First-principles data

GGA-PBEsol run on BaNa2S2 (P-3m1) finished: static dielectric constant = 10